Calculated properties

orthorhombic SrCu3O4 [Cmmm], -1.5% uniaxial strain along [010], other dimensions held | MACE-MPA-0 (machine-learned potential) (remark: without LO-TO splitting) | ω_max(Γ) 529 cm⁻¹
rhombohedral NaSnSb [R3m] | PET-OMat-S+D3(BJ) (machine-learned potential) (remark: without LO-TO splitting) | ω_max(Γ) 177 cm⁻¹
monoclinic CsKAg2ZrS4 [P2], -1.2% biaxial strain in the (010) plane | DFT (r2SCAN) (remark: without LO-TO splitting) | ω_max(Γ) 374 cm⁻¹
rhombohedral Co2NiIn2 [R3m], on the lattice of Co2NiAl2 | DFT (PBEsol) (remark: without LO-TO splitting) | ω_max(Γ) 335 cm⁻¹
monoclinic La4S2TeSeH4 [C2/m], +1.5% biaxial strain in the (010) plane | DFT (r2SCAN) (remark: without LO-TO splitting) | ω_max(Γ) 1028 cm⁻¹
SrThBr6 [R-3], +2% biaxial strain in the (0001) plane | DFT (r2SCAN) (remark: without LO-TO splitting) | ω_max(Γ) 186 cm⁻¹
rhombohedral Fr4ZnAs2 [R-3m] | PET-MAD-S 1.6+D3(BJ) (machine-learned potential) (remark: without LO-TO splitting) | ω_max(Γ) 345 cm⁻¹
orthorhombic SO2Cl2 [Fdd2], at 4 GPa | r2SCAN+D3(BJ) (remark: without LO-TO splitting) | ω_max(Γ) 1430 cm⁻¹
orthorhombic W3V [Cmcm] | MACE-MPA-0 (machine-learned potential) (remark: without LO-TO splitting) | ω_max(Γ) 288 cm⁻¹
monoclinic CSi4 [C2/m] | DFT (PBEsol) (remark: without LO-TO splitting) | ω_max(Γ) 726 cm⁻¹
In4Al2PN5 [P3m1] | PET-MAD-S 1.6 (machine-learned potential) (remark: without LO-TO splitting) | ω_max(Γ) 783 cm⁻¹
V2TiSiC4 [P3m1], +2.25% uniaxial strain along [0001] | hybrid DFT (HSE06) (remark: without LO-TO splitting) | ω_max(Γ) 752 cm⁻¹
hexagonal BaCaAs2 [P-6m2], +1% uniaxial strain along [1-100] | SG4 (remark: without LO-TO splitting) | ω_max(Γ) 222 cm⁻¹
monoclinic LiTaF6 [C2/m], on the lattice of LiVF6 | DFT (PBEsol) (remark: without LO-TO splitting) | ω_max(Γ) 707 cm⁻¹
orthorhombic ZrSi2 [Cmcm], -3% uniaxial strain along [100] | DFT (PBEsol) (remark: without LO-TO splitting) | ω_max(Γ) 456 cm⁻¹
tetragonal LaCuN [P42/mmc] | MACE-MPA-0 (machine-learned potential) (remark: without LO-TO splitting) | ω_max(Γ) 537 cm⁻¹